Calculated properties

compound & space group & case & method & result & expt. \\
\hline
Au3Zn13 & Amm2 & - & DFT (LDA) & density of states within about 0.4 eV of the Fermi level 0.304 states/eV per atom & - \\
L10 MnPd & P4/mmm & - & DFT (r2SCAN) & density of states within about 0.4 eV of the Fermi level 0.325 states/eV per atom; largest spin moment on one atom 4.247 μB & MnPd (CuAuI type, P4/mmm): ordered moment 4.4 μB (for Mn, 298 K, neutron diffraction) \\
In3Ga3P4Sb2 & P1 & neutral V_Ga center (next to 1 In, 1 P and 2 Sb), 36-atom cell & hybrid DFT (HSE06) & density of states within about 0.4 eV of the Fermi level 0.219 states/eV per atom & - \\
MnFe2Co2Ni7 & P4/mmm & Ga_Fe center, 1 in 8 & DFT (PBEsol) & density of states within about 0.4 eV of the Fermi level 0.976 states/eV per atom; spin polarisation near the Fermi level -20.41 %; net spin moment of the cell 59.21 μB; largest spin moment on one atom 3.094 μB & - \\
WC-type ruthenium monoboride & - & W_Ru center, 1 in 18 & hybrid DFT (HSE06) & density of states within about 0.4 eV of the Fermi level 0.213 states/eV per atom & - \\
CaFeNiSi2 & I-4m2 & - & DFT (r2SCAN) & density of states within about 0.4 eV of the Fermi level 0.486 states/eV per atom & - \\
La2OsFeSi4 & Pm & - & DFT (r2SCAN) & density of states within about 0.4 eV of the Fermi level 0.529 states/eV per atom & - \\
Heusler TiCo2Al & Fm-3m & Mo substituting for Co, 1 in 16 & DFT (PBEsol) & density of states within about 0.4 eV of the Fermi level 0.574 states/eV per atom; spin polarisation near the Fermi level 21.32 %; net spin moment of the cell 4.596 μB; largest spin moment on one atom 0.540 μB & - \\